When ordered Cd0.5Hg0.5Se0.5Te0.5(11-20) surface [R3m, #160] (8.9 Å film) is calculated with PBE+D3, the IP is 5.2 eV.
We ran DFT (PBEsol) on a (0001) film of Cu2Al3 (about 10 Å thick, with Ta for the outermost Al) and found that its avg. NN distance r_NN is 2.480 Å, its thickness between the outermost atoms is 8.774 Å and its first-neighbor distance from a substitutional site to the film's host atoms is 2.592 Å.
We ran EAM (force field) on Ni2 Pd1 [P-3m1, #164] and found that its Voigt–Reuss–Hill shear modulus is 53.41 GPa, its VRH Young's modulus is 142.7 GPa, its elastic stiffness coefficient c11 is 233.5 GPa, its elastic stiffness coefficient c12 is 108.5 GPa, its elastic stiffness coefficient c13 is 92.08 GPa and its elastic stiffness coefficient c33 is 248.4 GPa.
We ran optB88-vdW on ordered PbSn0.5Si0.5Cl6 [C2, #5] (remark: doubtful: the cell and its end members may not have kept one structure) and found that its enthalpy of mixing ΔH_mix from the P312 end members PbSiCl6 and PbSnCl6 is -0.237 meV atom⁻¹.
When ordered HfS0.5SeTe0.5 [P3m1, #156] is calculated with rev-vdW-DF2, the Voigt–Reuss–Hill shear modulus is 22.37 GPa, the VRH Young's modulus is 54.74 GPa, the elastic stiffness coefficient c11 is 106.4 GPa, the elastic stiffness coefficient c12 is 20.76 GPa, the elastic stiffness coefficient c13 is 10.36 GPa and the elastic stiffness coefficient c33 is 38.63 GPa.
We ran rev-vdW-DF2 on Cl substituting for S (site 2 of 3) in WMoS3Te [P3m1] (1 in 12) (remark: doubtful) and found that its cell length c is 12.72 Å.
We ran r2SCAN+rVV10 on NaLiTaNbO6 [R3] (remark: doubtful: it includes the strain energy of another functional's geometry) and found that its formation energy from the elements is -2.9 eV/atom.
When the (110) surface of rock-salt TiC [Fm-3m] (6.1 Å film) is calculated with DFT (PBE), the work function is 3.6 eV. Measurements on it find a work function of 3.7 eV ((110) face).
We ran DFT (PBEsol) on Mo1 Si2 Ti1(100) surface [Pmn21, #31] (5.9 Å film) and found that its N(E) within ~0.2 eV of E_F is 0.745 states/eV per atom.
We ran DFT (r2SCAN) on V3Co [Pm-3n] and found that its N(E) within ~0.4 eV of E_F is 0.848 states/eV per atom.
We ran revPBE on Fe4Ni3PdB8 [Cm] and found that its formation energy from the elements is -0.3 eV/atom.
We ran PBE+D3(BJ) on Fe substituting for Mo (site 2 of 2) in TiMo2NbS8 [P3m1] (1 in 6) and found that its unit cell dimension a is 3.221 Å, its cell length c is 23.63 Å, its mean dopant-site bond length (CN = 6) is 2.317 Å and its relative change in volume per atom is -0.720 %.
We ran DFT (PBEsol) on a neutral Ag-site vacancy (V_Ag) in Ag1 Au3 [R-3m, #166] (32-atom cell, Au-rich) and found that its ΔE_f is 0.8 eV.
We ran DFT (PBE) on N incorporated on the O sublattice (N_O) (3-fold site) in monoclinic HfO2 (1 in 16) and found that its unit cell dimension a is 5.174 Å, its lattice parameter b is 5.204 Å, its cell length c is 5.337 Å, its mean dopant-site bond length (CN = 3) is 2.125 Å and its relative change in volume per atom is 0.717 %.
We ran DFT (PBEsol) on ordered Hf0.5Ti0.5Si(100) surface [Pmn21, #31] (5.5 Å film) and found that its work function is 4.0 eV.
We ran DFT (PBEsol) on a neutral W vacancy in delta-WN [P-6m2] (36-atom cell) and found that its mean outward NN displacement Δr around the defect is 0.043 Å and its maximum atomic displacement in the host lattice is 0.142 Å.